r2SCAN+rVV10 gives tin magnesium oxide (Sn₃MgO₄) (Amm2) an electron effective mass m* of 0.31 m₀. HSE06 gives K2ScBiTe4 (P2/m) (remark: doubtful) an electron effective mass m* of 0.27 m₀. GGA-PBEsol gives Mg₂Si₂P₂SbAs (P1) an electron effective mass m* of 0.29 m₀. GGA-PBEsol gives TlHSiF6 (P1) (remark: doubtful) an electron effective mass m* of 0.83 m₀. r²SCAN predicts that Ag₃H₂F (I4/mmm) (remark: doubtful) has an electron effective mass m* of 0.22 m₀. SG4 predicts that Ag₂ZnGeS₄ (I-42m) has an electron effective mass m* of 0.12 m₀. GGA-PBEsol gives NaIn₃P₂S₂ (P-4m2) an electron effective mass m* of 0.12 m₀. HSE06 predicts that Cu2TlGaSe4 (I-42m) (remark: doubtful: the gap is so narrow that the bands may be inverted) has an electron effective mass m* of 0.04 m₀. WC predicts that barium rhenium hydride (Ba₂ReH₇) (Cm) has an electron effective mass m* of 0.80 m₀. GGA-PBEsol predicts that cesium potassium lithium telluride (CsKLi₂Te₂) (P4mm) has an electron effective mass m* of 0.25 m₀. mBEEF predicts that hafnium tantalum tungsten oxide (HfTa₂WO₁₀) (P4mm) has an electron effective mass m* of 1.00 m₀. GGA-PBEsol predicts that calcium aluminum zirconium oxide (CaAl₂ZrO₆) (R3) (remark: doubtful) has an electron effective mass m* of 2.04 m₀. GGA-PBEsol predicts that NaAgCdSiO₄ (I-4) has an electron effective mass m* of 0.37 m₀. LDA (VWN) gives barium lithium telluride (BaLi₂Te₂) (I4/mmm) (remark: doubtful) an electron effective mass m* of 0.39 m₀. GGA-PBEsol gives Li₂Al₂SeS₃ (C2) an electron effective mass m* of 0.42 m₀. BEEF-vdW gives lithium thallium chloride (Li₂TlCl₃) (Immm) an electron effective mass m* of 0.61 m₀. GGA-PBEsol predicts that yttrium scandium indium nitride (Y₂Sc₂InN₅) (Immm) has an electron effective mass m* of 0.29 m₀. GGA-PBEsol gives Mg4ZnCdSe6 (C2/m) (remark: doubtful) an electron effective mass m* of 0.25 m₀. HSE12 gives Mg₂ZnS₂Se (Cmc2₁) an electron effective mass m* of 0.23 m₀. GGA-PBEsol gives indium gallium selenide (InGaSe₂) (Cc) an electron effective mass m* of 0.21 m₀. SOGGA gives silver lead phosphide (AgPbP) (R3m) (remark: doubtful: the gap is so narrow that the bands may be inverted) an electron effective mass m* of 0.06 m₀. LDA predicts that sodium thallium indium iodide (Na₂TlInI₄) (P2/m) (remark: doubtful) has an electron effective mass m* of 0.30 m₀. PBEsol+D3(BJ) predicts that GaB₃N₂P₂ (Imm2) has an electron effective mass m* of 0.56 m₀. GGA-PBEsol gives strontium calcium telluride (SrCa₂Te₃) (P-3m1) an electron effective mass m* of 0.33 m₀. GGA-PBEsol predicts that Rb2MgSiTe4 (I-42m) has an electron effective mass m* of 0.39 m₀. GGA-PBEsol gives BaSr₅Se₂Te₄ (C2/m) (remark: doubtful) an electron effective mass m* of 0.36 m₀. r²SCAN gives InGa₃Sb₃As (Pm) (remark: doubtful: the gap is so narrow that the bands may be inverted) an electron effective mass m* of 0.03 m₀. GGA-PBEsol predicts that lead zinc telluride (PbZn₃Te₄) (R3m) has an electron effective mass m* of 0.46 m₀. r²SCAN predicts that BePb3S4 (I-42m) has an electron effective mass m* of 0.87 m₀. MS2 predicts that strontium beryllium phosphide (SrBe₂P₂) (P-3m1) (remark: doubtful) has an electron effective mass m* of 0.43 m₀. GGA-PBEsol predicts that yttrium indium nitride (YInN₂) (I-42d) has an electron effective mass m* of 0.36 m₀. HLE17 gives GaAl₂P₂Sb (I-4m2) (remark: doubtful) an electron effective mass m* of 0.18 m₀.